| compound | system | method | remark | A_iso(⁶⁹Ga) [MHz] | ⁶⁹Ga anisotropic hyperfine parameter b (A∥ = a + 2b) [MHz] |
|---|---|---|---|---|---|
| wurtzite GaN | complex formed by a Mn substitutional on Ga and a vacancy on the Ga sublattice (Mn_Ga–V_Ga), charge +2, spin 5/2, about Cs symmetry, nucleus: Ga with 4 N at 1.93 to 1.95 Å, 6.11 Å from the atom with the most spin, mean of 2 alike | r2SCAN on HSE06 geometries | a state with opposed spins is lower; the ground state is unsure; the isotropic part lacks core polarization; in a test radical the isotropic part was over 25% off the all-electron value | -21.1 | -0.18 |